Computed values

formula	case	theory	remark	result
Si-Ge bond breaking by H2O, with assistance from NH₃, in the water-solvated Si(GeH₃)(OH)₂-GeH₃ cluster model of SiGe	3 further explicit waters, etchant at 1 mol/L, associative path	ωB97M-V/SMD//B3LYP-D4	this method missed its lab check	relative electronic energy of the pre-reactive complex (separated reactants set to zero) -52.7 kJ/mol; electronic energy of TS1 (Si–O bond formation) relative to the isolated reactants -6.9 kJ/mol; E_el(INT1, adduct) − E_el(separated reactants) -9.3 kJ/mol; ΔE(TS2, Si–Ge cleavage + H transfer) vs. separated reactants -7.5 kJ/mol; E_el(INT2, bond cleaved, new group on the center) − E_el(separated reactants) -72.4 kJ/mol; third-step (H transfer) transition-state electronic energy relative to the reactants at infinite separation -44.4 kJ/mol
2×1-reconstructed Si₀.₅Ge₀.₅(100) surface, one F per dimer atom	etch step (*Ge)2SiF2 + F(g) → (*Ge)SiF3 + *Ge• (F• breaking the Si-Ge back bond, from the Si side; once the site has reacted with 1 F2), at a site where one Si atom starts bonded to F at 1.58, F at 1.59, Ge at 2.37, Ge at 2.37 Å, 1.22 nm² cell	r2SCAN+rVV10	not checked against measurements; a structure isn't fully relaxed; its electronic state is in doubt; one random arrangement of the alloy	reaction energy ΔE_r from the isolated reactants to the product -4.18 eV